Calculated properties

Task: estimate the DFT (PBE) result for HfNiGe in F-43m.
Answer: E_form -0.75 eV/atom

Task: estimate the DFT (PBEsol) result for TiWN in P3m1.
Answer: E_form -0.91 eV/atom

Task: estimate the DFT (PBEsol) result for trigonal Pd2AuInSn in P3m1.
Answer: E_form -0.42 eV/atom

Q: What does PET-OMAD-S (machine-learned potential) give for trigonal ordered Cd0.5Zn0.5S in P3m1?
A: The E_form is -0.70 eV/atom.

Task: estimate the revPBE result for tetragonal TiMoC in I41md (remark: doubtful: it includes the strain energy of another functional's geometry).
Answer: E_form -0.42 eV/atom

Q: What does PET-OMat-S (machine-learned potential) give for half-Heusler ZrCoSb?
A: The E_form is -0.76 eV/atom.

Task: estimate the DFT (PBEsol) result for tetragonal Li2CN2 in I4/mmm.
Answer: E_form -0.72 eV/atom

Q: What does DFT-LDA give for tetragonal Hf2Cd in I4/mmm?
A: The E_form is -0.13 eV/atom.